RPBE predicts that a single Mo adatom on a single pseudomorphic layer of Rh on Ir(111) (remark: the same calculation in r2SCAN+rVV10 missed its lab check on metal adatoms; the added element's arrangement is assumed) has an adsorption energy from the free atom (negative if bound) of -4.176 eV.